Within DFT-r2SCAN, a Zn atom (bonded to 4 O; to 5 O without the defect; 2.16 Å from the defect) at an O vacancy (charge 0; the missing O was bonded to 1 In, 2 Ga and 1 Zn; nearest metals Ga at 1.5 Å, Ga at 1.7 Å, Zn at 2.2 Å, In at 2.4 Å and Ga at 3.5 Å) in amorphous InGaZnO₄ (remark: such values missed their lab check; a learned potential made the glass) is found to have a ⁶⁷Zn quadrupolar coupling constant C_Q of 32.2 MHz and a quadrupolar asymmetry parameter ηQ of 0.07.